compound & symmetry & system & theory & remark & surface energy σ [J/m2] \\
\hline
cesium chromium selenide (CsCrSe$_{2}$) & R-3m & (11-20) surface, film thickness 7.7 Å & hybrid DFT (HSE06) & doubtful: it includes the strain energy of another functional's geometry & 0.33 \\
Sn3TeSe3 & P21/m & (100) surface, 8.8 Å film & optB86b-vdW & doubtful: it includes the strain energy of another functional's geometry & 0.26 \\
Ba2Sr3Ca4 & C2/m & (001) surface, 8.6 Å film & DFT (r2SCAN) & - & 0.42 \\
cesium dibromoiodide & R-3m & (11-20) surface, film thickness 9.6 Å & hybrid DFT (HSE06) & - & 0.05 \\
intermetallic MnCo$_{5}$ & P4/mmm & (101) surface, film thickness 11.9 Å & DFT (r2SCAN) & doubtful: it includes the strain energy of another functional's geometry & 2.42 \\
barium silver hafnium selenide (BaAg$_{2}$HfSe$_{4}$) & I222 & (010) surface, film thickness 11.4 Å & hybrid DFT (HSE06) & - & 0.13 \\
LaSO & Cmce & (110) surface, film thickness 8.0 Å & DFT (r2SCAN) & - & 0.98 \\
rubidium antimonide (RbSb) & P2$_{1}$2$_{1}$2$_{1}$ & (001) surface, film thickness 6.4 Å & TM & doubtful: it includes the strain energy of another functional's geometry & 0.20 \\
intermetallic PtAu$_{4}$Ag$_{4}$ & I4/mmm & (001) surface, film thickness 4.1 Å & EAM (force field) & - & 1.12 \\
intermetallic YAu$_{2}$Ga$_{2}$ & P4/nmm & (100) surface, film thickness 8.5 Å & PET-MAD-S 1.6 (machine-learned potential) & doubtful: the cells may differ in a second way, such as a distortion that only some of them made, so their differences needn't come from the stated change & 1.22 \\
intermetallic TaNiAl$_{2}$ & P4/mmm & (110) surface, film thickness 10.0 Å & DFT (r2SCAN) & - & 2.03 \\
ZnInGeAs3 & Cm & (010) surface, 8.2 Å film & hybrid DFT (HSE06) & doubtful: it includes the strain energy of another functional's geometry & 0.55 \\